DFT results

r²SCAN+rVV10 run on polar Pca2_1 Hf0.5Zr0.5O2(001) slab between the Ti faces of two TiN(111) electrodes shorted together, 8 cation planes thick, ordered alloy, rock-salt TiN strained to fit the film, abrupt single-domain model, polarization counted from cubic fluorite, with Al in place of the metal of the electrode's first plane at its top interface, polarized toward the top interface, at the interface that the polarization points away from (remark: not checked against measurements; the film became distorted at an interface) finished: areal density of contacts from the film's O to the electrode's Ti = 22.7 per nm², shortest length of contacts from the film's O to the electrode's Ti = 2.05 Å, mean length of contacts from the film's O to the electrode's Ti = 2.15 Å, areal density of contacts from the film's Zr to the electrode's Ti = 13.9 per nm², shortest length of contacts from the film's Zr to the electrode's Ti = 2.89 Å, mean length of contacts from the film's Zr to the electrode's Ti = 3.46 Å